DFT results

compound; symmetry; system; functional; remark; result
Hf₄ZrN₄; I4/m, no. 87; -; DFT-LDA; -; density of states within about 0.2 eV of the Fermi energy 0.427 states/eV per atom
Cd5Se4Te; R-3m; -; GGA-PBEsol; -; density of states within about 0.2 eV of the Fermi energy 0.207 states/eV per atom
LuZn; Pm-3m; on the lattice of ScZn; rev-vdW-DF2; -; "density of states within about 0.2 eV of the Fermi energy 0.935 states/eV per atom; average vF 3.448 10⁵ m/s; modulus of rigidity (Hill average) 48.10 GPa; Young's modulus E in the Hill approximation 126.0 GPa; c11 144.5 GPa; c12 92.89 GPa"
ScPt₂; I4/mmm, no. 139; -; GGA-PBEsol; -; "density of states within about 0.2 eV of the Fermi energy 0.654 states/eV per atom; average vF 3.523 10⁵ m/s; intraband plasma frequency ωp (isotropic average) 4.214 eV; Drude plasma frequency for light polarized in the basal plane 3.864 eV; c-axis Drude plasma frequency 4.839 eV; bulk resistivity × MFP, directional mean 12.03 10⁻¹⁶ Ω m²"
Al₂BiSbTe₄; P2/m, no. 10; under 1 GPa; r²SCAN; -; density of states within about 0.2 eV of the Fermi energy 0.444 states/eV per atom
Sn3CSi; R3m; -; r2SCAN+SOC; -; density of states within about 0.2 eV of the Fermi energy 0.200 states/eV per atom
Pt₂B; P6₃/mmc, no. 194; ε_biax = +2.25% in the (0001) plane; HSE; -; "density of states within about 0.2 eV of the Fermi energy 0.430 states/eV per atom; mean biaxial stress (tension positive) 7.258 GPa"
Ba₂VO₄; I4/mmm, no. 139; ε_biax = +1% in the (100) plane; GGA-PBEsol; -; "density of states within about 0.2 eV of the Fermi energy 0.397 states/eV per atom; spin polarisation near the Fermi level 83.11 %; highest spin moment of any atom 0.619 μB; E_strained − E_unstrained 1.801 meV/atom; mean biaxial stress (tension positive) 1.938 GPa"
Ca3PN3; P4/mmm; -; r²SCAN; -; density of states within about 0.2 eV of the Fermi energy 0.373 states/eV per atom
BaLa2Se3; P-3m1; +2.4% shear strain between [11-20] and [0001]; revTPSS; -; density of states within about 0.2 eV of the Fermi energy 0.459 states/eV per atom
hexagonal palladium monotelluride; -; ε_biax = +2.4% in the (101̄0) plane; GGA-PBEsol; -; "density of states within about 0.2 eV of the Fermi energy 0.510 states/eV per atom; average vF 5.706 10⁵ m/s; intraband plasma frequency ωp (isotropic average) 5.773 eV; bulk resistivity × MFP, directional mean 11.15 10⁻¹⁶ Ω m²; E_strained − E_unstrained 8.328 meV/atom; mean biaxial stress (tension positive) 2.545 GPa"
Ti₄ZrN₄; I4/m, no. 87; constrained to the Hf₄ZrN₄ lattice; HSE; -; density of states within about 0.2 eV of the Fermi energy 0.434 states/eV per atom
ZrZnAl2; P4/mmm; -; SCAN; -; density of states within about 0.2 eV of the Fermi energy 0.240 states/eV per atom
PdPtGeSi; Pmc2₁, no. 26; constrained to the CoPtGeSi lattice; HSE; -; density of states within about 0.2 eV of the Fermi energy 0.205 states/eV per atom
LaAgCuAl₃; P6̄m2, no. 187; constrained to the LaAgCuZn₃ lattice; DFT-LDA; -; density of states within about 0.2 eV of the Fermi energy 0.279 states/eV per atom
NbRu₂; I4/mmm, no. 139; constrained to the MoRu₂ lattice; optB88-vdW; -; "density of states within about 0.2 eV of the Fermi energy 0.928 states/eV per atom; average vF 4.104 10⁵ m/s"
Ga₂Al₂N₃Sb; Amm2, no. 38; -; r2SCAN+rVV10; doubtful; density of states within about 0.2 eV of the Fermi energy 0.234 states/eV per atom
CdAuSn; F4̄3m, no. 216; constrained to the AgAuSn lattice; GAM; -; "density of states within about 0.2 eV of the Fermi energy 0.361 states/eV per atom; average vF 10.53 10⁵ m/s; intraband plasma frequency ωp (isotropic average) 6.567 eV; bulk resistivity × MFP, directional mean 12.53 10⁻¹⁶ Ω m²"
L12 TiPd₃; -; [111] axis strained uniaxially by -1.5%; LAK; doubtful: the average over energy may be far from the value at the Fermi level itself, and can even change the other way; "density of states within about 0.2 eV of the Fermi energy 0.611 states/eV per atom; average vF 2.117 10⁵ m/s"
Ga2Se2Te; R-3m; on the lattice of Sb2Se2Te; r2SCAN+rVV10; -; density of states within about 0.2 eV of the Fermi energy 0.520 states/eV per atom
ZrAuZn₄; P6/mmm, no. 191; -; DFT-LDA; -; density of states within about 0.2 eV of the Fermi energy 0.403 states/eV per atom
Zr₂IrPtCu₂Al₂; P4̄m2, no. 115; -; WC; -; density of states within about 0.2 eV of the Fermi energy 0.569 states/eV per atom
Pt2AgB; P-3m1; -; GGA-PBEsol; -; "density of states within about 0.2 eV of the Fermi energy 0.245 states/eV per atom; average vF 6.925 10⁵ m/s; modulus of rigidity (Hill average) 35.34 GPa; Young's modulus E in the Hill approximation 99.33 GPa; c11 200.8 GPa; c12 142.0 GPa"
ZnRuGa; Cmcm, no. 63; -; DFT-LDA; -; density of states within about 0.2 eV of the Fermi energy 0.465 states/eV per atom